SCAN gives YAlSn (space group P-6m2) a theoretical band gap of 0.00 eV.